{"formula": "rhombohedral NiPt₃O₈", "sg": "R-3m, #166", "xc": "r²SCAN+rVV10", "band gap pressure coefficient [meV/GPa]": -12.9, "calculated ∂E_g/∂(ln V) [eV]": 0.72, "calculated change in the smallest direct energy gap per unit volumetric strain [eV]": 0.72, "bulk modulus B [GPa]": 55.5}
{"formula": "monoclinic Li₂CeS₃", "sg": "C2/c, #15", "xc": "r2SCAN meta-GGA", "band gap pressure coefficient [meV/GPa]": 19.8, "calculated ∂E_g/∂(ln V) [eV]": -0.89, "calculated change in the smallest direct energy gap per unit volumetric strain [eV]": -0.93, "bulk modulus B [GPa]": 45.0}
{"formula": "triclinic VSbF₁₀", "sg": "P-1, #2", "xc": "r²SCAN+rVV10", "band gap pressure coefficient [meV/GPa]": 77.1, "calculated ∂E_g/∂(ln V) [eV]": -1.07, "calculated change in the smallest direct energy gap per unit volumetric strain [eV]": -1.05, "bulk modulus B [GPa]": 13.9}
{"formula": "kieserite-type ZnSeO₄·H₂O", "xc": "r2SCAN meta-GGA", "band gap pressure coefficient [meV/GPa]": 42.1, "calculated ∂E_g/∂(ln V) [eV]": -2.09, "calculated change in the smallest direct energy gap per unit volumetric strain [eV]": -2.15, "bulk modulus B [GPa]": 49.7}
{"formula": "tetragonal Pb₂InI₅", "sg": "I4/mcm, #140", "xc": "r²SCAN+rVV10", "band gap pressure coefficient [meV/GPa]": -53.2, "calculated ∂E_g/∂(ln V) [eV]": 1.11, "calculated change in the smallest direct energy gap per unit volumetric strain [eV]": 0.96, "bulk modulus B [GPa]": 20.9}
{"formula": "Ba2AlRuO6", "sg": "R-3m", "xc": "r2SCAN meta-GGA", "band gap pressure coefficient [meV/GPa]": -8.1, "calculated ∂E_g/∂(ln V) [eV]": 1.11, "calculated change in the smallest direct energy gap per unit volumetric strain [eV]": 1.11, "normalized volume derivative of the magnetic moment, (V/M)(dM/dV)": 0.19, "bulk modulus B [GPa]": 137}
{"formula": "orthorhombic Rb₂CuVS₄", "sg": "Fddd, #70", "xc": "r²SCAN+rVV10", "band gap pressure coefficient [meV/GPa]": 9.9, "calculated ∂E_g/∂(ln V) [eV]": -0.23, "calculated change in the smallest direct energy gap per unit volumetric strain [eV]": -0.32, "bulk modulus B [GPa]": 22.9}
{"formula": "Bi2ScAlO6", "sg": "P21/c", "xc": "r2SCAN meta-GGA", "band gap pressure coefficient [meV/GPa]": 7.3, "calculated ∂E_g/∂(ln V) [eV]": -1.32, "calculated change in the smallest direct energy gap per unit volumetric strain [eV]": -0.97, "bulk modulus B [GPa]": 181}
{"formula": "Sr2PbO4-type Cd₂SnO₄", "xc": "r2SCAN meta-GGA", "band gap pressure coefficient [meV/GPa]": 24.8, "calculated ∂E_g/∂(ln V) [eV]": -3.81, "calculated change in the smallest direct energy gap per unit volumetric strain [eV]": -3.99, "bulk modulus B [GPa]": 154}
{"formula": "orthorhombic BiCuO₃", "sg": "Pnma, #62", "xc": "r2SCAN meta-GGA", "band gap pressure coefficient [meV/GPa]": -3.9, "calculated ∂E_g/∂(ln V) [eV]": 0.17, "calculated change in the smallest direct energy gap per unit volumetric strain [eV]": 0.52, "bulk modulus B [GPa]": 42.8}
{"formula": "tetragonal Tl₅Te₂Cl", "sg": "I4/mcm, #140", "xc": "r²SCAN+rVV10", "band gap pressure coefficient [meV/GPa]": -179, "calculated ∂E_g/∂(ln V) [eV]": 4.67, "calculated change in the smallest direct energy gap per unit volumetric strain [eV]": 4.67, "bulk modulus B [GPa]": 26.1}
{"formula": "tetragonal ordered AgI₀.₇₅Br₀.₂₅", "sg": "I-42m, #121", "xc": "r²SCAN+rVV10", "band gap pressure coefficient [meV/GPa]": -10.5, "calculated ∂E_g/∂(ln V) [eV]": 0.35, "calculated change in the smallest direct energy gap per unit volumetric strain [eV]": 0.35, "bulk modulus B [GPa]": 33.1}